First-principles data

| Compound | System | Theory | Remark | Net s spin on the atom (in its PAW sphere) [electrons] | Net p spin on the atom (in its PAW sphere) [electrons] | Net d spin on the atom (in its PAW sphere) [electrons] |
|---|---|---|---|---|---|---|
| amorphous InGaZnO4 of low density (4.75 g/cm³) | Zn atom (neighbours O at 1.85, 1.88 and 1.89 Å; nearest metal Zn at 2.73 Å; 2.55 Å from the defect) at an O vacancy with two H 3.0 Å away (charge +1; as H2; the missing O was bonded to 1 Ga and 2 Zn; the metals nearest to the vacant site are Ga at 1.8 Å, Zn at 2.6 Å, Zn at 2.8 Å, In at 3.1 Å and Ga at 3.7 Å) | r2SCAN meta-GGA | a learned potential made the glass; the structure isn't a minimum in HSE06; this form is never the stable one in HSE06 | 0.000 | 0.003 | 0.007 |